DFT results

| formula | case | functional | remark | nuclear quadrupole coupling constant C_Q of ¹⁷O [MHz] |
|---|---|---|---|---|
| low-density a-InGaZnO$_{4}$ model with ρ = 5.53 g·cm⁻³ | O atom (bonded to 2 Ga and 1 Zn; 3.81 Å from the defect) at an O vacancy (charge +2; the missing O was bonded to 1 In and 3 Zn; nearest metals Zn at 2.1 Å, In at 2.2 Å, Zn at 2.7 Å, Zn at 2.8 Å and Ga at 3.3 Å) | HSE06 on r2SCAN geometries | such values missed their lab check; a learned potential made the glass | 5.47 |